PBEsol run on HfTiO4 [I-4m2], at 5 GPa finished: atomic volume = 12 Å3/atom
GW (G0W0@PBE) run on BAlP2 [P3m1] finished: calculated minimum direct band gap = 2.051 eV
HSE06@PBE run on Zn3SeTe2 [C222] finished: calculated minimum direct band gap = 1.147 eV
PBE0@PBE run on CdS [P63mc], at 3 GPa finished: calculated minimum direct band gap = 2.746 eV [experiment: CdS (zincblende, F-43m) at ambient pressure: band gap = 2.31 eV]